Within r2SCAN, CsMgFeH7 in C2 is found to have a volume of 12.0 Å3/atom.
SrP in P-62m was studied in r²SCAN+rVV10, where its net spin moment equals 0.00 μB per atom.
BaMnTaN3 in Cc was studied in r2SCAN, where its maximum on-site magnetic moment equals 3.73 μB, its μ0M equals 0.00 T and its energetic preference for ferromagnetism over the lowest-lying alternative ordering equals -107 meV per magnetic atom.
Within r²SCAN+U, K2BaMnFe2O6 in I-42d is found to have a calculated band-gap energy of 2.22 eV.
Ag2Zn3SiAs4 in Pmma was studied in r²SCAN+rVV10, where its theoretical density equals 6.12 g/cm3, its decomposition energy ΔEd (compound minus competing phases) equals 61 meV per atom, its cohesive energy equals 2.97 eV atom⁻¹ and its electronic DOS g(EF) equals 0.15 per eV per atom.
Within r2SCAN, CaY2ZrO6 in R3 is found to have a net spin moment of 0.00 μB per atom.
Within r2SCAN, antiperovskite Lu3InN in Pm-3m is found to have a modulus of rigidity of 79.6 GPa and a tensile modulus of 190 GPa.
NdPd3H4 in I4/mmm was studied in r²SCAN+rVV10 (remark: 4f moments left out), where its net spin moment equals 0.00 μB per atom.
Within r²SCAN+U, Sr2BiFeO6 in P2_1/m is found to have a modulus of rigidity of 69 GPa and a tensile modulus of 179 GPa.
Bi2SnTe5 in P1 was studied in r²SCAN+rVV10, where its net spin moment equals 0.00 μB per atom.
ZnAl2GeSe6 in P-4 was studied in r²SCAN+rVV10, where its decomposition energy ΔEd (compound minus competing phases) equals 17 meV per atom and its cohesive energy equals 3.70 eV atom⁻¹.
Within r²SCAN+U, Na9Tl3NiCo7W6O32 in Cm is found to have a formation energy per atom of -1.84 eV atom⁻¹.
The (111) surface of Mn3Co in P4/mmm was studied in r2SCAN, where its specific surface energy equals 1.94 J m-2.
Within r2SCAN, the (210) surface of HfMnAs in Pnma is found to have a work function of 4.01 eV.
Within r2SCAN, the (211) surface of Co6NiGe in Fm-3m is found to have a specific surface energy of 2.08 J m-2.
Within r²SCAN+rVV10, Mn3Te2Cl4 in Pnnm is found to have a volume of 24.2 Å3/atom.